compound, space group, case, functional, remark, substitution energy E_sub [eV]
LaAgSeTe, P21/c, "S substituting for Te, 1 in 8", r2SCAN+rVV10+SOC, doubtful: it includes the strain energy of another functional's geometry, -0.44